w-AlN, magnesium-hydrogen pair (Mg<sub>Al</sub>–H<sub>i</sub>), charge -1, spin 1/2, about Cs symmetry, nucleus: N with 3 Al at 1.84 to 1.87 Å, 1 Mg at 2.04 Å and 1 H at 2.07 Å, 2.07 Å from the atom with the most spin, mean of 2 alike
functional: hybrid DFT (HSE06)
remark: this charge is never the stable one
site-projected net spin of p character (PAW sphere): 0.064 electrons

m-ZrO<sub>2</sub>, tungsten-on-zirconium substitution (W<sub>Zr</sub>), charge 0, spin 1, about C1 symmetry, nucleus: O with 2 Zr at 2.05 to 2.13 Å and 1 W at 2.06 Å, 2.06 Å from the atom with the most spin
functional: hybrid DFT (HSE06)
site-projected net spin of p character (PAW sphere): 0.022 electrons